Pd2NiSi4 (C2/m, monoclinic) by DFT-LDA → computed bandgap 0.00 eV
KTlO (C2/m, monoclinic), -3.6% uniaxial strain along [010] by WC → m_e* 0.38 m_e
Mo3Se2S2Te2 (Cm, monoclinic) by rVV10 → harmonic mean of the directional hole effective masses 1.019 m_e
L12 Fe3Ga, spins up-up-down by HSE06 hybrid DFT → computed bandgap 0.00 eV
Na4ZnAs2 (R-3m, rhombohedral) by r2SCAN meta-GGA → volume per atom 26.6 Å³ per atom
bromosilane (Cmc21, orthorhombic) by MACE-MPA-0+D3(BJ) (machine-learned potential) → volume per atom 17.1 Å³ per atom
TaWAl10 (P312) by EAM (force field) (remark: without LO-TO splitting) → maximum zone-center phonon frequency (no LO-TO splitting) 285 cm-1
V2RuNi3 (P4/mmm, tetragonal) by PET-OMat-S (machine-learned potential) → bulk modulus K 206 GPa
TaW7 (Cmmm) by LAK (remark: doubtful: it includes the strain energy of another functional's geometry) → enthalpy of formation -0.04 eV/atom
La2Au4Zn2AlGa (C222), +1.8% shear strain between [100] and [010] by r2SCAN+SOC → computed bandgap 0.00 eV
ScAgZnAl (F-43m, cubic) by HSE06 hybrid DFT → frequency of the lowest Γ-point optical mode (negative values denote imaginary frequencies) 120.1 cm-1
AsSb (C2/m, monoclinic) by r2SCAN+D3(BJ) → enthalpy of formation 0.01 eV/atom
CaZnCdWO6 (R3, rhombohedral) by DFT (PBEsol) (remark: doubtful: two programs disagree under PBEsol) → energy at which optical absorption first reaches 10 per micrometre 3.078 eV
RuSn2 (Fm-3m) by PET-MAD-S 1.6 (machine-learned potential) → bulk modulus K 106 GPa
Ba2ZrSnO6 (P4/mmm, tetragonal) by MACE-MPA-0 (machine-learned potential) (remark: without LO-TO splitting) → maximum zone-center phonon frequency (no LO-TO splitting) 662 cm-1
ordered CdSe0.8Te0.2 (R3m, rhombohedral) by r2SCAN meta-GGA → D_calc 5.545 g/cm3, average nearest-neighbor distance 2.672 Å, a-axis lattice constant 4.400 Å, c-axis length 53.88 Å, average of the 4 shortest interatomic distances from the Cd site 2.696 Å
Ti3MoCo2Cu2 (P4mm, tetragonal) by EAM (force field) → single-crystal elastic constant C44 79.03 GPa, polycrystalline Poisson's ratio ν (Hill average) 0.350, longitudinal wave speed c_L in a polycrystal 5.105 km s⁻¹, shear sound speed (polycrystalline) 2.455 km s⁻¹, Debye characteristic temperature from elastic data 337.7 K
FePbGe (Pbcm, orthorhombic) by MACE-MPA-0 (machine-learned potential) → bulk modulus K 53 GPa
LiAgHgSiTe4 (Pc, monoclinic) by DFT (PBEsol) → D_calc 5.880 g/cm3, average nearest-neighbor distance 2.602 Å, a-axis lattice constant 7.279 Å, cell length b 7.636 Å, c-axis length 11.30 Å, lattice angle β of the conventional cell 129.8 degrees
KBrCl6 (C2/m, monoclinic) by DFT (PBEsol) → enthalpy of formation -0.61 eV/atom
Ta4RhFe3 (P4/mmm, tetragonal), +2.25% shear strain between [100] and [001] by DFT (PBEsol) → average nearest-neighbor distance 2.611 Å, smallest first-neighbour distance of iron 2.592 Å, distance from Fe to its farthest first-shell neighbor 2.710 Å
LiHfPd2 (Fm-3m, cubic), on the lattice of MgHfPd2 by DFT-LDA → bulk modulus K 105 GPa
Mg3Pb4S7 (R-3m, rhombohedral), +2.25% shear strain between [1-100] and [0001] by PET-MAD-S 1.6 (machine-learned potential) → total energy per atom referenced to zero strain 1.679 meV per atom, τ 1.037 GPa
Sn2HgS3 (I4/mmm, tetragonal) by DFT-LDA → single-crystal elastic constant C33 111.4 GPa, single-crystal elastic constant C44 11.18 GPa, polycrystalline Poisson's ratio ν (Hill average) 0.353, longitudinal wave speed c_L in a polycrystal 3.845 km s⁻¹, shear sound speed (polycrystalline) 1.832 km s⁻¹, Debye characteristic temperature from elastic data 219.2 K